Computed values

| formula | space group | method | bulk modulus B_0 [GPa] |
|---|---|---|---|
| trigonal NiSe2 (nickel diselenide) | P-3m1 | r2SCAN+rVV10 | 62 |
| triclinic SrAg2SnSeS3 | P1 | r2SCAN+rVV10 | 44 |
| orthorhombic SrMgGaAl2 | Imm2 | DFT-r2SCAN | 53 |
| CaNi2O4 | P-1 | r2SCAN+U | 120 |
| trigonal KYCdCl6 | P-31c | r2SCAN+rVV10 | 19 |
| monoclinic Ba2YIn2Bi4 | C2/m | r2SCAN+rVV10 | 33 |
| Y3Pt7Cu2 | R-3m | DFT-r2SCAN | 176 |
| orthorhombic Na3AgO2 | Ibam | DFT-r2SCAN | 58 |